DFT results

crystal, symmetry, case, method, remark, result
interstitial C at the (211) twin boundary in θ-CuAl2, -, 2.71 solute atoms per nm², LAK + Landauer transport, the same calculation in r2SCAN missed its lab check on pure metals' clean boundaries; may include another fault beside the boundary; the solute changed the boundary's structure; may not be converged, specific resistance added to the clean boundary's 0.207 fΩ m²; specific resistance 1.16 fΩ m²; mean electron reflection probability 51.8 %; Landauer conductance per area 0.4488 ×10¹⁵ S/m²
"CaTiO3 in the perovskite structure with 1 Mg and 2 La substituting for Ti and Ca, respectively, per 8 f.u.", -, "lowest arrangement found, stress-free, space group P1, pseudocubic axes a ≤ b ≤ c", r²SCAN+rVV10, not checked against measurements; the perovskite cell's tilts and polarity may come from its cation order; functionals disagree on how polar it is; includes local shifts around the defects, mean polar displacement of Ti along a 0.006 Å; mean polar displacement of Ti along b 0.005 Å; mean polar displacement of Ti along c 0.049 Å
periodic (101) heterostructure of rutile-structured TiO2 and SiO2, -, "2 and 2 cation planes in turn, stress-free, space group P21/c, the ideal rutile cell's axes", LDA, the same calculation in r2SCAN+rVV10 missed its lab check; undoped rutile TiO2 comes out much too soft, soft-mode frequency along a 153 cm-1; soft-mode frequency along b 181 cm-1; soft-mode frequency along c 296 cm-1; soft-mode share of the ionic permittivity along a 0.17; soft-mode share of the ionic permittivity along b 0.22; soft-mode share of the ionic permittivity along c 0.15
"H-transfer step from adsorbed RuH(PF3)2 to the Ru(0001) surface, RuH(PF3)2* → Ru(PF3)2* + H*", -, -, RPBE//rev-vdW-DF2, a bond is so stretched that an adsorbate may be little more than its pieces; a ligand is bound by another atom than usual, activation barrier from the adsorbed reactant 0.13 eV
"Ti(OMe)4 adsorbed on Si(100)-(2×1), with one Cl on each dimer atom", -, "coverage 0.85 per nm², reacted: TiC4H12O4Cl (with Cl from the surface, on Si)", RPBE-D3//r²SCAN+rVV10, "not checked against measurements; counts from the monomer, though the vapour can be largely dimers; other products may be lower", reactive adsorption energy from the gas (negative if exothermic) -0.31 eV
gas-phase reaction [V(nPr)4]2 → 2 V(nPr)4, -, -, ωB97M(2)//PBE0-D3(BJ), not checked against measurements; a ground state's spin is unsure; the dimer is a loose pair, dissociation enthalpy at 298 K 23.3 kJ/mol
amorphous In-Ga-Zn-O (In:Ga:Zn = 2:1:1), -, "In atom (bonded to 5 O; 2.50 Å from the defect) at interstitial H (charge -1; as H on metal; nearest metals Zn at 1.7 Å, Zn at 1.7 Å, In at 2.5 Å, Ga at 3.0 Å and Zn at 3.2 Å)", r2SCAN, "such values missed their lab check, which had only other elements; a learned potential made the glass; usually not the lowest form at this charge", quadrupole coupling C_Q of ¹¹⁵In 159 MHz; field-gradient asymmetry η 0.05
wet-chemical oxidation of the Ge-H bond in GeH(GeH3)F-H (cluster model for Ge) with aqueous PAA (peracetic acid), -, "3 further explicit waters, etchant at 1 mol/L, multistep oxidation", r²SCAN-D4/SMD//B3LYP-D4, this method missed its lab check, "Gibbs energy of the reactant complex relative to the separated reactants (25 °C) 23.0 kJ/mol; Gibbs energy of the intermediate relative to the separated reactants (adduct, 25 °C) 23.1 kJ/mol; Gibbs energy of the second transition state relative to the separated reactants (Ge-O forms, H-O forms, Ge-H breaks and O-O breaks, 25 °C) 65.9 kJ/mol; Gibbs energy of the product complex relative to the separated reactants (25 °C) -354.8 kJ/mol"
clean TiN(100), -, "bis(ethylcyclopentadienyl)ruthenium adsorbed on a full inhibitor layer of benzenethiol (bound by PhSH → C6H5S* + ½ H2; 2.8 per nm²), 1.78 nm² cell", transition-state theory on r²SCAN+rVV10, not checked against measurements; with estimated vibrations, Arrhenius activation energy of molecular desorption (250 °C) 0.70 eV; log10 of the prefactor of molecular desorption in s⁻¹ (250 °C) 18.2; log10 of the rate constant of molecular desorption in s⁻¹ (150 °C) 9.9; log10 of the rate constant of molecular desorption in s⁻¹ (250 °C) 11.5; log10 of the rate constant of molecular desorption in s⁻¹ (350 °C) 12.6
gas-phase reaction AlF3 + HCOOH → Al(HCOO)F2 + HF, -, -, ωB97M-V//ωB97X-D3(BJ), -, reaction enthalpy at 298 K -36.9 kJ/mol; Gibbs energy of reaction at 100 °C and 1 bar -26.5 kJ/mol; Gibbs energy of reaction at 200 °C and 1 bar -23.9 kJ/mol; Gibbs energy of reaction at 300 °C and 1 bar -21.6 kJ/mol; Gibbs energy of reaction at 400 °C and 1 bar -19.4 kJ/mol
alpha-quartz SiO2, P3221, H on O's site, r2SCAN, -, Bader charge of the H atom (defect charge +1) -0.75 e; Bader charge of the H atom (defect charge 0) -0.67 e; Bader charge of the H atom (defect charge -1) -0.72 e
"amorphous WO3 slab with a surface OH density of 4.1 per nm², modeling the native oxide on tungsten", -, "reaction O-[C3H9Si]* + HfCl4 → O-HfCl3* + [C3H9Si]Cl at a full inhibitor layer of (dimethylamino)trimethylsilane (bound by SiMe3(NMe2) + H* → SiC3H9* + C2H7N; 2.7 per nm²), 1.46 nm² cell, gas at 10 Pa", transition-state theory on r²SCAN+rVV10, "not checked against measurements; from a constrained structure, not a true saddle; one patch of a glass that a learned potential made; with estimated vibrations", "log10 of the net rate per site in s⁻¹, ignoring competing reactions (150 °C) -20.2; log10 of the net rate per site in s⁻¹, ignoring competing reactions (250 °C) -16.5; log10 of the net rate per site in s⁻¹, ignoring competing reactions (350 °C) -14.0"
monoclinic hafnium oxide, -, "Sn–vacancy defect pair (SnHf–VO), on the O site with 3 Hf neighbours at a mean 2.08 Å, net spin 0 μB at charge +2 and 1 μB at charge +1, in a metastable form at charge +2", r2SCAN, one charge is never the lowest (negative U); the host also self-traps holes; such values missed their lab check, emission width at 0 K (hole capture at charge +1) 0.51 eV
H-terminated 4H-SiC(0001) (one H per surface Si atom), -, "band of the bend of SiH bonded to three C (10 modes per cell) at the reacting site before the step Si-H* + HfCl4 → Si-HfCl3* + HCl, 1.0 nm² cell", PBEsol, not checked against measurements, "infrared intensity (per cell, field normal to the surface) 0.0 km/mol"
amorphous Al3O3N, -, "one Ar atom, at one cell's lowest site, centred 1.54 Å from the nearest atom of the undisturbed glass, closest contact Ar to O 2.74 Å, at rest", r²SCAN+rVV10, a learned potential made the glass; bonds of the glass change, harmonic wavenumber of the guest with the glass held still (highest mode) 210 cm-1; harmonic wavenumber of the guest with the glass held still (2nd highest mode) 190 cm-1; harmonic wavenumber of the guest with the glass held still (3rd highest mode) 170 cm-1
H2O2 on an otherwise clean Co(0001) surface, -, "coverage 1.19 per nm², reacted: split into 2 × OH (on Co), 1 O-O bond opened", RPBE, the same calculation in r2SCAN+rVV10 missed its lab check; other products may be lower, reactive adsorption energy from the gas (negative if exothermic) -3.57 eV
the aqueous cleavage of the Si-N bond of Si(OSiH3)2(OH)-NHSiH3 (a cluster model of silicon oxynitride) by HF2⁻, -, "3 further explicit waters, etchant at 1 mol/L, associative path", ωB97M-V/SMD//B3LYP-D4, this method missed its lab check; the change with temperature is unreliable; a lower path may exist; ωB97M-V's Si-N barriers are far below those from measured etch rates, "Gibbs energy barrier at 80 °C (largest rise from the reactants or any minimum reached first) 66.2 kJ/mol; log10 of the Eyring rate per bond in s⁻¹ (80 °C, 1 mol/L of etchant) 3.1"
interface of hexagonal close-packed titanium (0001) with face-centered cubic iridium (111), -, "listed from the bottom up, matched at 13:16 surface cells, strained by up to 1.4%, each crystal's close-packed rows turned from the last one's by 14°", r2SCAN, this method missed its lab check; an idealized interface, work of adhesion (between the lower Ti and the upper Ir) 5.62 J/m²
bare W(110) surface, -, "HfCl4 adsorbed on a full inhibitor layer of 3-hexyne (bound by hexyne → C6H9* + ½ H2; 3.4 per nm²), 1.48 nm² cell", optB88-vdW//r²SCAN+rVV10, not checked against measurements, molecular adsorption energy (negative if bound) -0.58 eV
amorphous Si3N4 with 4.3 NH2 and 4.3 NH per nm², -, "reaction N-H* + Ru(tmm)(CO)3 → N-Ru(CO)3(tmm·H)* (Ru(tmm)(CO)3 = tricarbonyl(trimethylenemethane)ruthenium) at a full inhibitor layer of methanesulfonic acid (bound by MeSO3H + NH2* → CH3SO3* + NH3; 3.4 per nm²), less one molecule per cell,, 1.16 nm² cell, gas at 10 Pa", transition-state theory on r²SCAN+rVV10, "not checked against measurements; its edge-sharing tetrahedra may be unusually reactive; one patch of a glass that a learned potential made; the product can fall back, so it assumes a further step that takes 1 s; the slab has a lower form; with estimated vibrations", "log10 of the net rate per site in s⁻¹, ignoring competing reactions (150 °C) -22.1; log10 of the net rate per site in s⁻¹, ignoring competing reactions (250 °C) -20.4; log10 of the net rate per site in s⁻¹, ignoring competing reactions (350 °C) -19.3"
alpha-Al2O3, R-3c, "C on O's site, charge -2, C1 symmetry, atom: the defect's C, with 5 Al as neighbours", r2SCAN, -, "single-atom (Einstein) wavenumber (stiffest axis, with all other atoms held) 944 cm-1; single-atom (Einstein) wavenumber (middle axis, with all other atoms held) 834 cm-1; single-atom (Einstein) wavenumber (softest axis, with all other atoms held) 725 cm-1"
"As dangling bond, one As, one Ga and one In backbond, near the Al2O3/In0.5Ga0.5As(001) interface with As-terminated In0.5Ga0.5As", -, "1.4 Å into the In0.5Ga0.5As from interface 2, the lower As-terminated (001) face of In0.5Ga0.5As against Al2O3, total charge 0, reaction: among the atoms of As• + HF, a step that breaks As-H and forms As-H", r²SCAN + transition-state theory with a kT/h prefactor, "one path at one site in one model; a more direct path may be much lower; more than one step, with one saddle converged; not checked against measurements", log10 of the zero-point-corrected forward rate per second (at 125 °C) -10.9; log10 of the zero-point-corrected forward rate per second (at 400 °C) -0.9
ruthenium aluminide (RuAl), Pm-3m, "suspended (100)-oriented film, 1.04 nm in thickness,, 7 atomic layers, both faces Al-terminated, with 5.6 Cl atoms/nm² adsorbed in an ordered layer on the top face, 300 K, current along [010]", r2SCAN, not checked against measurements, ballistic conductance per width (Fermi level shifted by -0.2 eV) 11.8 G₀/nm; ballistic conductance per width (Fermi level shifted by -0.1 eV) 11.3 G₀/nm; ballistic conductance per width (Fermi level shifted by +0.1 eV) 8.21 G₀/nm; ballistic conductance per width (Fermi level shifted by +0.2 eV) 7.61 G₀/nm
bond scission in adsorbed SiHBr yielding SiBr* + H* on the Si/Ti-terminated (131) plane of the C54 polymorph of TiSi2 (Miller indices for a < b < c), -, -, optB88-vdW//rev-vdW-DF2, not checked against measurements, reaction energy (each species adsorbed separately) 0.66 eV